DFT results

1. HCOOH* → HCOO* + H* on Cp-precovered Ru(0001) (1.3 Cp/nm²), lateral cell area: 1.59 nm²: optB88-vdW//rev-vdW-DF2 (remark: not checked against measurements) ΔE_r (each adsorbed species calculated separately) -1.23 eV
2. Ge(110) surface with each topmost Ge atom bonded to one H atom, etch step (*Ge)(*GeH)GeCl2 + HCl(g) → (*Ge)GeCl3 + *GeH2 (HCl breaking the Ge-Ge chain bond; once the site has reacted with 1 HCl), 1.36 nm² slab model: rev-vdW-DF2//r2SCAN+rVV10 (remark: not checked against measurements; other bonds change too) ΔE_rxn from isolated reactants to product -0.18 eV
3. w-AlN, O_N-Zr_Al pair, charge -1, spin 1/2, about Cs symmetry, nucleus: Al with 4 N at 1.85 to 1.89 Å, 3.32 Å from the atom with the most spin, mean of 2 alike: DD-PBE0 on HSE06 geometries ²⁷Al quadrupolar coupling constant -2.46 MHz, ∫(ρ↑ − ρ↓) dV over the atom's Voronoi cell 0.006 electrons
4. surface reaction Al(C₂H₅)I₂* → Al(C₂H₅)I* + I* over θ-CuAl₂(101) (Al/Cu termination): rev-vdW-DF2 r(Al···I) of the scissile bond in the transition structure 3.12 Å, ν_imag of the transition state (magnitude, slab frozen) 19 1/cm, transition-state net Bader charge of the adsorbate -0.18 e, ΔZPE‡ (forward) 0.00 eV
5. HCHO* → CH₂* + O* on Ir(111) precovered with 2.9 CH₂CHCH₂/nm², lateral cell area: 1.03 nm²: harmonic transition-state theory on rev-vdW-DF2 (remark: this method missed its lab check on clean surfaces' barriers) log10 k_f(200 °C) in s⁻¹ 2.3, log10 k_f(300 °C) in s⁻¹ 4.2, log10 k_f(400 °C) in s⁻¹ 5.5, log10(k_rev/s⁻¹) at 300 °C, per site at unit coverages 1.7
6. amorphous In-Ga oxide (In:Ga = 2:1), O atom (bonded to 2 In and 1 Ga; 3.53 Å from the defect) at interstitial H (charge -1; as a hydroxyl; nearest metals In at 2.4 Å, Ga at 2.4 Å, In at 2.6 Å, In at 2.6 Å and In at 3.1 Å): HSE06 on r2SCAN geometries (remark: such values missed their lab check; a learned potential made the glass; metals trap two of the electrons, and in HSE06 such forms are almost never as stable as charge +1; includes a lasting rearrangement of the glass) ¹⁷O C_Q 5.92 MHz
7. AlTa₂C [P6₃/mmc], nitrogen trapped by the carbon vacancy: PBEsol on rescaled r2SCAN geometries (remark: not checked against measurements) common logarithm of the vacancy content per matrix atom that puts half of the N in N–vacancy complexes at 100 °C -18.9, common logarithm of the vacancy content per matrix atom that puts half of the N in N–vacancy complexes at 400 °C -10.8, common logarithm of the vacancy content per matrix atom that puts half of the N in N–vacancy complexes at 800 °C -7.0
8. monoclinic HfO2 [P21/c], La on Hf's site next to Si on Hf's site, charge -1, atom: O with 1 Si at 1.67 Å, 1 Hf at 2.13 Å and 1 La at 2.38 Å, 1.7 Å from the defect: PBEsol ΔSCF on r2SCAN geometries (remark: such values missed their lab check) oxygen 1s core-electron binding energy minus its value at the same site in the defect-free lattice 0.43 eV, O 1s binding energy minus its site-averaged value in the defect-free lattice 0.19 eV
9. the reaction HI* → H* + I* on Rh(111) precovered with 1.3 hfac per nm², 1.57 nm² cell, hfac: hexafluoroacetylacetonate: harmonic transition-state theory on r2SCAN+rVV10//rev-vdW-DF2 (remark: the same calculation in rev-vdW-DF2 missed its lab check on clean surfaces' barriers; any barrier to entering the layer is left out; the saddle is mainly another motion than the bond's breaking; the slab's lower magnetic state isn't used) decadic logarithm of the reactive sticking coefficient at 300 °C in the absence of blocking by the layer 0.0
10. clean (100) surface of silicon with buckled dimers in a p(2×2) arrangement, one impact of a neutral 25 eV Ar atom, incident 75° off normal, on a line 0.90 Å from Si at the top and 1.96 Å from Si 0.7 Å below the top, slab at 0 K, depth measured down from the highest host atom, negative above it: r2SCAN molecular dynamics (remark: one trajectory, not a mean) change in potential energy ΔU at t = 152.1 fs 3.29 eV, change in potential energy ΔU at t = 194.3 fs 2.46 eV
11. beta-Si₃N₄, Hf_Si-Mg_Si pair, charge -2, atom: Mg with 4 N at 1.92 to 1.98 Å, part of the defect: HSE06 ΔSCF on r2SCAN geometries (remark: such values missed their lab check, which had only other elements; the frozen core may make Mg's shifts 10 to 20% too large) ΔE_B(Mg 2p) relative to Mg_Si (q = -2) 0.14 eV
12. monoclinic ZrO₂, Si_Zr-Oᵢ pair, charge -1, spin 1/2, about C1 symmetry, nucleus: O with 3 Zr at 2.01 to 2.16 Å and 1 O at 2.29 Å, 2.29 Å from the atom with the most spin: PBEsol on HSE06 geometries (remark: this charge is never the stable one) ¹⁷O A_iso -4.96 MHz, electron–nuclear dipolar coupling constant T for ¹⁷O (A∥ = A_iso + 2T) -7.73 MHz, e²qQ/h for ¹⁷O 1.92 MHz, ∫(ρ↑ − ρ↓) dV over the atom's Voronoi cell 0.046 electrons
13. (001)-oriented polar orthorhombic ZrO₂ (space group Pca2_1) between short-circuited titanium-terminated TiC(111) electrodes, monodomain film of 8 cation layers, rocksalt TiC electrodes strained to the film lattice, sharp interfaces, P relative to cubic fluorite: r2SCAN+rVV10 (remark: not checked against measurements; the film became distorted at an interface) out-of-plane internal field E_int in the film (positive if parallel to the polarization) -0.7 MV/cm
14. zinc-blende GaAs [F4̄3m], point defect Ta_Ga, charge state 0, S = 1, approximately T_d symmetry: HSE06 net unpaired spin on all arsenic atoms combined 0.21 electrons, net unpaired spin on all gallium atoms combined 0.28 electrons, net unpaired spin on all tantalum atoms combined 1.51 electrons
15. amorphous InGaO_x (In/Ga = 3/1), O atom (bonded to 4 In; 2.64 Å from the defect) at interstitial H (charge -1; as H on metal; nearest metals In at 1.8 Å, In at 1.9 Å, In at 3.0 Å, In at 3.1 Å and In at 3.1 Å): LAK on r2SCAN geometries (remark: such values missed their lab check; a learned potential made the glass; usually not the lowest form at this charge) ¹⁷O C_Q -2.26 MHz
16. amorphous In-Ga-Zn-O (In:Ga:Zn = 3:2:1), O atom (bonded to 1 In and 2 Ga at 1.87 to 2.11 Å), melt-quench model no. 5, without defects: HSE06 on r2SCAN geometries (remark: such values missed their lab check; a learned potential made the glass) ¹⁷O C_Q 5.90 MHz